CHCHCHCCHCO on Ir(111) was studied in rev-vdW-DF2, where its d(C_ads–Ir_surf), shortest equals 2.02 angstrom, its d(O_ads–Ir_surf), shortest equals 2.17 angstrom, its maximum C–C bond distance in the adsorbate equals 1.50 angstrom and its adsorbate C–O bond length equals 1.30 angstrom.